Calculated properties

With DFT-r2SCAN, we obtain for monoclinic Cs₂PbCl₄ [#12] a S-wave velocity of the polycrystalline material of 1.503 km s⁻¹ and a Debye temperature ΘD from the average sound velocity of 152.0 K.